Computed values

pristine Ru(0001), surface Ru atom (bonded to 9 Ru, and to N and Ta of the adsorbate; 0.2 Å above the adsorbate-free surface's top heavy atom) beside intact adsorbed Ta(NMe2)5, surface coverage 0.99 nm⁻² | r2SCAN on r2SCAN+rVV10 geometries (remark: at best metastable, as a reacted form is lower) | Bader charge of Ru (ground state) -0.01 e | Bader charge of Ru (with the core hole, counting its charge) -0.27 e